[DFT-r2SCAN] ZnGe5AsF (space group Imma): volumetric mass density = 5.14 g/cm3, decomposition energy (negative if stable) = 31 meV per atom, cohesive energy per atom = 3.59 eV/atom, DOS(EF) = 0.00 per eV per atom